| Formula | Symmetry | System | Theory | Remark | Result |
|---|---|---|---|---|---|
| 4H-SiC | P63mc | Ga on Si's site next to S on C's site, 4H polytype, charge 0, spin 1/2, on the hexagonal site of C and the hexagonal site of Si, about C1 symmetry, nucleus: C with 4 Si at 1.84 to 1.89 Å, 1.84 Å from the atom with the most spin | HSE | may not be the lowest state of this charge; the cell is far too small for this state; sensitive to the k-mesh; rough, as it's sensitive to the k-mesh | isotropic ¹³C hyperfine coupling a 41.4 MHz; axial ¹³C hyperfine coupling b (A∥ = a + 2b) -0.66 MHz |
| InAlP2 | P-4m2 | Ag on Al's site | r²SCAN | this charge state isn't settled | distance from the Ag atom to its nearest neighbour, P (charge +1) 2.47 Å; displacement of the Ag atom from the lattice site (charge +1) 0.02 Å; distance from the Ag atom to its nearest neighbour, P (charge 0) 2.44 Å; displacement of the Ag atom from the lattice site (charge 0) 0.12 Å |
| HfZrO4 | Pc | Sc on Hf's site next to Y on Hf's site, an ordered alloy, in its lowest form at each charge | DD-r²SCAN | the pair may not be bound; not checked against measurements | relaxation volume (charge -2, Fermi level at the valence band top) 8.7 Å³; relaxation volume (charge -2, Fermi level at the conduction band bottom) 4.4 Å³; slope of the formation energy with tensile biaxial strain in the (001) plane (charge -2, Fermi level at the valence band top) -142 meV/%; slope of the formation energy with tensile strain under uniaxial stress along [100] (charge -2, Fermi level at the valence band top) 8 meV/% |
| pristine Mo(110) | - | C atom (bonded to 2 H, N and C) of intact adsorbed (3-aminopropyl)triethoxysilane, at a coverage of 0.65/nm² | PBEsol ΔSCF on r²SCAN+rVV10 geometries | not checked against measurements | core-level C 1s binding-energy shift (relative to C bonded to 2 H, N and C in gaseous APTES, after adding the adsorbate-free surface's work function) -0.05 eV |
| amorphous ternary oxide containing indium and zinc in a mole ratio of 2 to 1 | - | O atom (bonded to 2 In and 2 Zn at 2.00 to 2.25 Å), pristine structure from quench run 5 | r²SCAN | such values missed their lab check; a learned potential made the glass | quadrupole coupling C_Q of ¹⁷O 1.91 MHz; field-gradient asymmetry η 0.85 |
| amorphous ternary oxide containing indium and gallium in a mole ratio of 2 to 1 | - | O atom (bonded to 3 In and 1 Ga; 3.03 Å from the defect) at an O vacancy holding two H (charge 0; as two H on metals; the missing O was bonded to 2 In and 2 Ga; nearest metals Ga at 2.0 Å, Ga at 2.0 Å, In at 2.6 Å, In at 2.6 Å and Ga at 3.5 Å) | r²SCAN | such values missed their lab check; a learned potential made the glass | quadrupole coupling C_Q of ¹⁷O 1.96 MHz; field-gradient asymmetry η 0.77 |
| InGaZnO4 | P2/m | Hf on In's site next to a vacancy of Ga, with its cations ordered, on the In site with 6 O neighbours at a mean 2.19 Å, net spin 0 μB at charge +2 and 1 μB at charge +1, in a metastable form at charge +2 and +1 | DD-r²SCAN | the same atoms are lower as another defect; the spin is unsure; may be a broken-symmetry spin state; the carrier's state changes on the way, so the curve is extrapolated; the carrier changes its orbital on the way; from an extrapolated curve; such barriers missed their lab check, and real ones can be far lower | classical capture barrier from the configuration-coordinate curves (electron capture at charge +2) 0.40 eV |
| reaction HCOOH* → HCO* + OH* on Ir(211) precovered with 1.6 hfac per nm² | - | 1.82 nm² cell, hfac: hexafluoroacetylacetonate | harmonic transition-state theory on r²SCAN+rVV10//rev-vdW-DF2 | the same calculation in rev-vdW-DF2 missed its lab check on clean surfaces' barriers; the barrier may be too high, as the path starts above the reactants' lowest state; any barrier to entering the layer is left out | log10 of the reaction probability per collision from the gas (300 °C, if the layer doesn't block it) 0.0 |
| gas-phase addition Mo((CH3)3CN)2Cl2 + BH3 → MoH(BH2NC(CH3)3)((CH3)3CN)Cl2 | - | - | ωB97X-D3(BJ) | - | transition-state entropy at 298 K and 1 bar (relative to the separated reactants, singlet path, step 2 of 2) -171.5 J/(mol K); zero-point contribution to the transition-state enthalpy (relative to the separated reactants, singlet path, step 2 of 2) 12.7 kJ/mol |
| a single Zn adatom on graphene | - | unreacted with the surface | rev-vdW-DF2 | the same calculation in r2SCAN+rVV10 missed its lab check | binding energy against the free atom (positive if bound) 0.13 eV |
| amorphous In2O3 | - | O atom (bonded to 4 In at 2.13 to 2.27 Å), pristine structure from quench run 7 | r²SCAN | such values missed their lab check; a learned potential made the glass | quadrupole coupling C_Q of ¹⁷O 1.73 MHz; field-gradient asymmetry η 0.07 |
| wurtzite ZnO doped with Al (4.17% of cation sites), charge-compensated by cation vacancies (2.08% of cation sites) | - | unstressed, disorder represented by a single Zn45Al2O48 quasirandom cell | r²SCAN | not checked against measurements | static permittivity perpendicular to c (at fixed strain) 8.75; static permittivity along c (at fixed strain) 9.53 |
| Ni solute at the Σ7(0001) twist GB in hcp Ru | - | replacing Ru, 0.75 solute atoms per nm² | PBEsol + Landauer transport | the same calculation in r2SCAN missed its lab check on pure metals' clean boundaries; may not be converged | specific resistance added to the clean boundary's -0.007 fΩ m²; specific resistance 0.618 fΩ m²; mean electron reflection probability 50.9 %; Landauer conductance per area 0.8231 ×10¹⁵ S/m² |
| the reaction Rh(hfac)(CO)2* → Rh(hfac)(CO)* + CO* on Rh(111) precovered with 10.2 Si per nm² | - | 1.57 nm² cell, hfac: hexafluoroacetylacetonate | harmonic transition-state theory on optB88-vdW//rev-vdW-DF2 | the same calculation in rev-vdW-DF2 missed its lab check on clean surfaces' barriers; the barrier may be too high, as the path starts above the reactants' lowest state; may be too fast, as any rise to the separated fragments isn't counted | log10 of the reaction probability per collision from the gas (300 °C) 0.0 |
| adsorbate-free RuAl(110) | - | ordered monolayer of the amine C12H27N (R-NH2 → RNH2*, R = dodecyl), molecular coverage 5.32 nm⁻², 2 per periodic cell | optB88-vdW on rev-vdW-DF2 geometries | not checked against measurements; r2SCAN+rVV10's magnetism here may be an artefact | reaction energy per molecule (from the uncoated surface and the gas, negative if favourable) -2.24 eV |
| amorphous Si28B6P4O75 (BPSG, 3 B : 2 P : 14 Si) | - | reaction P-O + HBr → P-Br + H-O of one molecule with one P-O bond, at one 1.56 Å bond selected for a low transition-state energy, attacked P coordinated by 4 O, leaving O by 1 B and 1 P, P–O–B angle 110° | rev-vdW-DF2 on r²SCAN+rVV10 geometries | not checked against measurements; the glass is a bond-switching model; other bonds change too; the molecule is no longer intact at the start; includes a lasting rearrangement of the glass | energy of the molecule beside the bond before it reacts (relative to the free gas and the empty glass) -0.13 eV |
| monoclinic HfO2 | P21/c | In on Hf's site next to Mg on Hf's site, in its lowest form at each charge | HSE | not checked against measurements | lowest principal value of the elastic dipole (positive if it expands the crystal) (charge -1, Fermi level at the valence band top) -4.0 eV; middle principal value of the elastic dipole (positive if it expands the crystal) (charge -1, Fermi level at the valence band top) 1.4 eV; highest principal value of the elastic dipole (positive if it expands the crystal) (charge -1, Fermi level at the valence band top) 10.2 eV |
| interstitial O at the coincidence interface of C54 TiSi2(001) with N-terminated wurtzite AlN(000-1) | - | area per solute 0.79 nm², commensurate at 4:9 surface cells, twist angle of 0.1°, in-plane strains of 2.5% and 1.9% in AlN, lattice axes labelled a < b < c | r²SCAN | not checked against measurements; an idealized interface, with no sites tried inside the AlN | segregation energy from an interstitial site in bulk TiSi2 (negative if bound) (most stable site) -2.87 eV |
| amorphous oxide with a metal composition of In:Ga:Zn = 4:1:1 | - | O atom (bonded to 4 In; 3.19 Å from the defect) at interstitial H (charge -1; as H on metal; nearest metals In at 1.8 Å, In at 3.1 Å, In at 3.4 Å, In at 3.5 Å and In at 3.5 Å) | HSE06 on r²SCAN geometries | such values missed their lab check; a learned potential made the glass; usually not the lowest form at this charge; the sign means little, as η is near 1 | quadrupole coupling C_Q of ¹⁷O -2.87 MHz |
| amorphous ternary oxide containing gallium and zinc in a mole ratio of 1 to 5 | - | O atom (bonded to 1 Ga and 3 Zn; 3.83 Å from the defect) at interstitial H (charge +1; as a hydroxyl; nearest metals Zn at 2.4 Å, Zn at 2.5 Å, Zn at 2.6 Å, Zn at 2.6 Å and Ga at 2.8 Å) | r²SCAN | such values missed their lab check; a learned potential made the glass | quadrupole coupling C_Q of ¹⁷O -2.37 MHz; field-gradient asymmetry η 0.49 |
| amorphous ternary oxide containing indium and gallium in a mole ratio of 1 to 5 | - | Ga atom (bonded to 4 O; to 5 O without the defect; 3.41 Å from the defect) at interstitial H (charge +1; as a hydroxyl; nearest metals Ga at 2.4 Å, Ga at 2.6 Å, Ga at 2.9 Å, Ga at 2.9 Å and In at 3.1 Å) | HSE06 on r²SCAN geometries | such values missed their lab check; a learned potential made the glass; includes a lasting rearrangement of the glass | quadrupole coupling C_Q of ⁷¹Ga -20.5 MHz |
| third intermediate in breaking the Si-N bond of the SiCN model cluster SiF3-NHSi(CH3)3 with OH⁻ ions in water | - | 3 further explicit waters, etchant at 1 mol/L, associative path; at this point: adduct | B3LYP-D4/C-PCM | - | Si-N distance (bond to the leaving group) 2.020 Å; Si-O distance (new bond) 1.594 Å; angle between the new bond and the bond to the leaving group 92 degrees |
| ordered Sc0.125Al0.875N | Cm | point defect Pd_i, ordered alloy | r²SCAN with HSE06 band edges | a lower state may be missing; a charge may not be stable; a further charge may be stable | lowest stable charge -2 e |
| zincblende cadmium telluride | - | Cl_Te–Na_Cd complex, charge 0, atom: Na with 1 Cl at 2.69 Å and 3 Te at 3.03 to 3.04 Å, part of the defect | r²SCAN | - | Bader charge of Na (ground state) 0.84 e |